First-principles data

1. a-In–Ga–Zn–O with cation ratio In:Ga:Zn = 4:2:3, In atom (bonded to 5 O and 1 H; to 6 O without the defect; 2.34 Å from the defect) at an O vacancy holding one H (charge +1; as H on metal; the missing O was bonded to 3 In and 1 Zn; nearest metals In at 2.1 Å, In at 2.3 Å, Zn at 2.3 Å, In at 2.4 Å and Zn at 3.2 Å): r²SCAN (remark: such values missed their lab check, which had only other elements; a learned potential made the glass) nuclear quadrupole interaction constant C_Q(¹¹⁵In) -120 MHz, ηQ 0.44
2. amorphous In-Ga-Zn oxide (In:Ga:Zn = 2:1:2), In atom (bonded to 5 O; to 6 O without the defect; 3.65 Å from the defect) at interstitial H (charge -1; as a hydroxyl; nearest metals Zn at 2.6 Å, In at 2.7 Å, In at 2.7 Å, In at 2.8 Å and Zn at 3.0 Å): LAK on r²SCAN geometries (remark: such values missed their lab check, which had only other elements; a learned potential made the glass; metals trap two of the electrons, and in HSE06 such forms are almost never as stable as charge +1; includes a lasting rearrangement of the glass) nuclear quadrupole interaction constant C_Q(¹¹⁵In) 94 MHz
3. amorphous In-Zn-O with In:Zn = 5:1, In atom (bonded to 6 O at 2.07 to 2.33 Å), melt-quench model no. 2, without defects: r²SCAN with semicore states (remark: such values missed their lab check, which had only other elements; a learned potential made the glass) nuclear quadrupole interaction constant C_Q(¹¹⁵In) -202 MHz
4. amorphous In-Ga-Zn oxide (In:Ga:Zn = 2:1:1), In atom (bonded to 5 O; 3.81 Å from the defect) at interstitial H (charge -1; as H on metal; nearest metals In at 1.9 Å, In at 2.0 Å, Ga at 3.2 Å, Ga at 3.3 Å and In at 3.3 Å): HSE06 on r²SCAN geometries (remark: such values missed their lab check, which had only other elements; a learned potential made the glass; usually not the lowest form at this charge) nuclear quadrupole interaction constant C_Q(¹¹⁵In) 215 MHz
5. amorphous In-Ga-Zn oxide (In:Ga:Zn = 2:2:1), In atom (bonded to 6 O at 2.07 to 2.39 Å), defect-free, quenched sample 1: LAK on r²SCAN geometries (remark: such values missed their lab check, which had only other elements; a learned potential made the glass; the sign means little, as η is near 1) nuclear quadrupole interaction constant C_Q(¹¹⁵In) -278 MHz
6. glassy In₂O₃, In atom (bonded to 4 O; to 5 O without the defect; 2.92 Å from the defect) at interstitial H (charge -1; as H on metal; nearest metals In at 1.9 Å, In at 2.0 Å, In at 2.9 Å, In at 3.1 Å and In at 3.1 Å): LAK on r²SCAN geometries (remark: such values missed their lab check, which had only other elements; a learned potential made the glass; usually not the lowest form at this charge; the sign means little, as η is near 1) nuclear quadrupole interaction constant C_Q(¹¹⁵In) -111 MHz
7. amorphous In-Ga-Zn oxide (In:Ga:Zn = 4:1:1), In atom (bonded to 6 O at 2.09 to 2.35 Å), defect-free, quenched sample 3: r²SCAN (remark: such values missed their lab check, which had only other elements; a learned potential made the glass) nuclear quadrupole interaction constant C_Q(¹¹⁵In) -253 MHz, ηQ 0.42
8. amorphous InGaZnO4 of low density (5.53 g/cm³), In atom (bonded to 4 O; to 5 O without the defect; 2.58 Å from the defect) at an O vacancy (charge 0; the missing O was bonded to 2 In and 1 Ga; nearest metals Ga at 1.2 Å, In at 1.8 Å, In at 2.6 Å, Ga at 3.3 Å and Zn at 3.6 Å): LAK on r²SCAN geometries (remark: such values missed their lab check, which had only other elements; a learned potential made the glass; the sign means little, as η is near 1) nuclear quadrupole interaction constant C_Q(¹¹⁵In) -151 MHz
9. amorphous In-Ga-Zn oxide (In:Ga:Zn = 1:4:1), In atom (bonded to 5 O; 2.69 Å from the defect) at an O vacancy holding two H (charge +2; as one H on metal and a hydroxyl; the missing O was bonded to 3 Ga; nearest metals Ga at 1.8 Å, Ga at 2.4 Å, Ga at 2.8 Å, Ga at 2.9 Å and Ga at 3.1 Å): HSE06 on r²SCAN geometries (remark: such values missed their lab check, which had only other elements; a learned potential made the glass) nuclear quadrupole interaction constant C_Q(¹¹⁵In) -250 MHz
10. a-In–Ga–Zn–O with cation ratio In:Ga:Zn = 5:1:6, In atom (bonded to 5 O at 2.06 to 2.22 Å), melt-quench model no. 1, without defects: HSE06 on r²SCAN geometries (remark: such values missed their lab check, which had only other elements; a learned potential made the glass) nuclear quadrupole interaction constant C_Q(¹¹⁵In) -250 MHz
11. amorphous In-Ga-Zn oxide (In:Ga:Zn = 5:1:3), In atom (bonded to 6 O at 2.09 to 2.37 Å), defect-free, quenched sample 4: LAK on r²SCAN geometries (remark: such values missed their lab check, which had only other elements; a learned potential made the glass) nuclear quadrupole interaction constant C_Q(¹¹⁵In) 231 MHz
12. a-In–Ga–Zn–O with cation ratio In:Ga:Zn = 10:1:1, In atom (bonded to 4 O; to 5 O without the defect; 3.07 Å from the defect) at an O vacancy holding one H (charge +1; as H on metal; the missing O was bonded to 4 In; nearest metals In at 2.2 Å, In at 2.2 Å, In at 2.5 Å, In at 3.1 Å and Zn at 3.4 Å): r²SCAN (remark: such values missed their lab check, which had only other elements; a learned potential made the glass) nuclear quadrupole interaction constant C_Q(¹¹⁵In) -340 MHz, ηQ 0.57
13. a-In–Ga–Zn–O with cation ratio In:Ga:Zn = 3:1:2, In atom (bonded to 6 O; 3.92 Å from the defect) at an O vacancy holding two H (charge 0; as two H on metals; the missing O was bonded to 2 In, 1 Ga and 1 Zn; nearest metals In at 2.1 Å, In at 2.1 Å, Ga at 2.3 Å, Zn at 2.8 Å and Ga at 3.3 Å): HSE06 on r²SCAN geometries (remark: such values missed their lab check, which had only other elements; a learned potential made the glass; includes a lasting rearrangement of the glass) nuclear quadrupole interaction constant C_Q(¹¹⁵In) 260 MHz
14. amorphous In-Zn oxide (In:Zn = 2:1), In atom (bonded to 5 O; to 6 O without the defect; 2.25 Å from the defect) at an O vacancy (charge 0; the missing O was bonded to 3 In; nearest metals In at 1.6 Å, In at 2.0 Å, In at 2.3 Å, In at 3.6 Å and In at 3.6 Å): LAK on r²SCAN geometries (remark: such values missed their lab check, which had only other elements; a learned potential made the glass; it may ionize in a larger cell) nuclear quadrupole interaction constant C_Q(¹¹⁵In) 177 MHz
15. amorphous In-Ga-O with In:Ga = 2:1, In atom (bonded to 4 O at 2.03 to 2.13 Å), melt-quench model no. 2, without defects: r²SCAN with semicore states (remark: such values missed their lab check, which had only other elements; a learned potential made the glass) nuclear quadrupole interaction constant C_Q(¹¹⁵In) -211 MHz
16. amorphous In-Ga oxide (In:Ga = 3:1), In atom (bonded to 6 O; 3.04 Å from the defect) at interstitial H (charge +1; as a hydroxyl; nearest metals In at 2.5 Å, In at 2.7 Å, In at 2.7 Å, In at 2.9 Å and In at 3.0 Å): LAK on r²SCAN geometries (remark: such values missed their lab check, which had only other elements; a learned potential made the glass; includes a lasting rearrangement of the glass) nuclear quadrupole interaction constant C_Q(¹¹⁵In) -91 MHz
17. a-In–Ga–Zn–O with cation ratio In:Ga:Zn = 1:1:4, In atom (bonded to 5 O; 3.45 Å from the defect) at interstitial H (charge +1; as a hydroxyl; nearest metals Zn at 2.4 Å, Zn at 2.4 Å, Zn at 2.5 Å, Zn at 2.7 Å and Zn at 2.8 Å): LAK on r²SCAN geometries (remark: such values missed their lab check, which had only other elements; a learned potential made the glass; the sign means little, as η is near 1) nuclear quadrupole interaction constant C_Q(¹¹⁵In) -169 MHz
18. amorphous In-Zn-O with In:Zn = 1:1, In atom (neighbours O at 2.10, 2.12, 2.13, 2.31 and 2.41 Å; H at 1.82 Å; nearest metal Zn at 3.11 Å; 1.82 Å from the defect) at interstitial H (charge -1; as H on metal; nearest metals In at 1.8 Å, In at 2.0 Å, In at 2.9 Å, In at 2.9 Å and In at 3.0 Å): HSE06 on r²SCAN geometries (remark: such values missed their lab check, which had only other elements; a learned potential made the glass; usually not the lowest form at this charge) nuclear quadrupole interaction constant C_Q(¹¹⁵In) 342 MHz, ηQ 0.53
19. a-In–Ga–Zn–O with cation ratio In:Ga:Zn = 3:1:1, In atom (bonded to 6 O; 2.61 Å from the defect) at interstitial H (charge -1; as a hydroxyl; nearest metals In at 2.5 Å, In at 2.6 Å, In at 2.7 Å, Zn at 2.8 Å and In at 2.8 Å): HSE06 on r²SCAN geometries (remark: such values missed their lab check, which had only other elements; a learned potential made the glass; metals trap two of the electrons, and in HSE06 such forms are almost never as stable as charge +1; includes a lasting rearrangement of the glass) nuclear quadrupole interaction constant C_Q(¹¹⁵In) 225 MHz
20. amorphous In-Zn-O with In:Zn = 1:2, In atom (bonded to 6 O at 2.14 to 2.27 Å) (the lower in coupling of 2 such), melt-quench model no. 2, without defects: HSE06 on r²SCAN geometries (remark: such values missed their lab check, which had only other elements; a learned potential made the glass) nuclear quadrupole interaction constant C_Q(¹¹⁵In) -154 MHz
21. a-In–Ga–Zn–O with cation ratio In:Ga:Zn = 1:2:1, In atom (bonded to 6 O at 2.11 to 2.29 Å), melt-quench model no. 2, without defects: HSE06 on r²SCAN geometries (remark: such values missed their lab check, which had only other elements; a learned potential made the glass) nuclear quadrupole interaction constant C_Q(¹¹⁵In) 201 MHz